Computed values

Niobium replacing silicon (Nb<sub>Si</sub>) in Hf<sub>3</sub>Si<sub>2</sub> [P4/mbm] (1 in 12) was studied in r²SCAN+SOC, where its density of states within about 0.4 eV of the Fermi level equals 0.598 states/eV per atom.

Within PBEsol, aluminum replacing germanium (Al<sub>Ge</sub>) (site 2 of 3) in Y<sub>2</sub>AgNi<sub>3</sub>Ge<sub>4</sub> [C222] (1 in 12) is found to have a density of states within about 0.4 eV of the Fermi level of 0.481 states/eV per atom.

Sc<sub>2</sub>MoAl<sub>3</sub> [R-3m] was studied in r²SCAN, where its density of states within about 0.4 eV of the Fermi level equals 0.674 states/eV per atom.

Within HSE06, MgTi<sub>2</sub>Pt<sub>2</sub> [P4/mbm] is found to have a density of states within about 0.4 eV of the Fermi level of 0.428 states/eV per atom.

Within PBEsol, Ca<sub>5</sub>Ge<sub>3</sub>H [I4/mcm] (remark: doubtful: it relaxed to a cell whose proportions differ from the given one's by over 8%) is found to have a density of states within about 0.4 eV of the Fermi level of 0.484 states/eV per atom.

A neutral strontium vacancy (V<sub>Sr</sub>) in SrRu<sub>2</sub>GeAs [I4mm] (25-atom cell) was studied in HSE03, where its density of states within about 0.4 eV of the Fermi level equals 0.438 states/eV per atom.

NbV<sub>2</sub>Cr [C2/m] was studied in r²SCAN, where its density of states within about 0.4 eV of the Fermi level equals 1.106 states/eV per atom, its shear modulus (Hill average) equals 46.51 GPa, its Young's modulus (Hill average) equals 129.5 GPa, its energy of mixing from V3Cr and Nb3Cr in the Immm structure equals 33.33 meV/atom, its Poisson's ratio (Hill average) equals 0.392 and its longitudinal speed of sound in a polycrystal equals 5.983 km/s.

Au substituting for Co (4-fold site) in Ti4Co7Ge6 [Im-3m] (1 in 14) was studied in WC, where its density of states within about 0.4 eV of the Fermi level equals 0.840 states/eV per atom.

Within SG4, Y<sub>6</sub>Co<sub>2</sub>Zn [Immm] is found to have a density of states within about 0.4 eV of the Fermi level of 1.053 states/eV per atom.

Within r²SCAN, cobalt replacing copper (Co<sub>Cu</sub>) (site 2 of 3) in Pd<sub>4</sub>NiCu<sub>3</sub> [P4/mmm] (1 in 12) is found to have a density of states within about 0.4 eV of the Fermi level of 0.671 states/eV per atom, a spin polarisation near the Fermi level of -51.42 %, a net spin moment of the cell of 8.836 μB and a largest spin moment on one atom of 2.332 μB.

Within PBEsol, sodium replacing mercury (Na<sub>Hg</sub>) in Cu<sub>2</sub>HgSnS<sub>2</sub>Te<sub>2</sub> [Fmm2] (1 in 4) is found to have a density of states within about 0.4 eV of the Fermi level of 0.311 states/eV per atom.

NbNiAl<sub>2</sub> [I-4m2] was studied in AM05, where its density of states within about 0.4 eV of the Fermi level equals 0.824 states/eV per atom.